Crystal  Symmetry  System  Functional  Remark  Result
methylated a-SiO₂ representing SiOCH, with surface densities of 2.8 nm⁻² for Si-CH₃ and 1.4 nm⁻² for OH  -  reaction O-H* + CoCp(CO)2 → O-Co(CO)2* + CpH (CoCp(CO)2 = dicarbonyl(cyclopentadienyl)cobalt) at a full inhibitor layer of bis(dimethylamino)dimethylsilane (bound by SiMe2(NMe2)2 + H* → SiC4H12N* + C2H7N; 0.7 per nm²), surface cell area 1.45 nm², p = 10 Pa  transition-state theory on optB88-vdW//r2SCAN+rVV10  not checked against measurements; one patch of a glass that a learned potential made; the slab may have a lower form; with estimated vibrations  base-10 logarithm of the unimolecular rate constant from the adsorbed state in s⁻¹ at 250 °C -4.7
Zr2Ir  I4/mcm  r2SCAN structure  r2SCAN + spin-orbit coupling + Boltzmann transport with a constant relaxation time  the same calculation in r2SCAN missed its lab check on Hall coefficients for a constant mean free path; the lattice has imaginary phonons at 295 K in one or more functionals; the mean Hall coefficient's sign depends on the scattering that is assumed  ordinary Hall coefficient for B ∥ a and ω_cτ ≪ 1 at 295 K (R_H < 0 for electrons) 2.05 ×10⁻¹⁰ m³/C; ordinary Hall resistivity per unit field ρ_H/B at 295 K for weak B along c (negative for electron-like conduction) -5.83 ×10⁻¹⁰ m³/C; directionally averaged low-field Hall coefficient R_0 at T = 295 K -0.577 ×10⁻¹⁰ m³/C